We ran r2SCAN meta-GGA on YVO4 (I41/amd) and found that its energy release (−ΔE) for reaction with water ice is 0.00 eV per molecule.
When xenotime yttrium orthophosphate is calculated with r2SCAN meta-GGA, the energy release (−ΔE) for reaction with water ice is 0.00 eV per molecule.
We ran r2SCAN meta-GGA on hexagonal yttrium orthoaluminate (P63/mmc, No. 194) (remark: the crystal is unstable) and found that its energy release (−ΔE) for reaction with water ice is 2.60 eV per molecule.
When hexagonal lanthana is calculated with r2SCAN meta-GGA, the energy release (−ΔE) for reaction with water ice is 0.67 eV per molecule.